First-principles data

Crystal	Space group	Functional	Remark	Highest Γ-point phonon frequency [1/cm]
VNbS5	Pnma, orthorhombic	PET-OMAD-S (machine-learned potential)	without LO-TO splitting	537